- AsH3 adsorbed on bare cubic TaN(100), distorted, coverage 0.65 per nm², intact: r2SCAN+rVV10 (remark: the thin slab distorts; the surface is metastable, as it has a lower form; at best metastable, as a reacted form is lower in r2SCAN+rVV10) shortest As(adsorbate)-Ta(surface) bond length 2.71 Å, largest-magnitude change in As-H bond length on adsorption (signed) -0.008 Å